m-O2Zr, complex formed by a substitutional silicon impurity at the zirconium site and a substitutional titanium impurity at the zirconium site, charge -1, spin 1/2, about C1 symmetry, nucleus: Zr with 7 O at 2.06 to 2.29 Å, 3.34 Å from the atom with the most spin by r²SCAN on HSE06 geometries (remark: hardly checked against measurements for such a metal; the isotropic part is numerically unsure by about 3 MHz; the isotropic part lacks core polarization; in a test radical the isotropic part was over 25% off the all-electron value) -> isotropic ⁹¹Zr hyperfine coupling a -4.09 MHz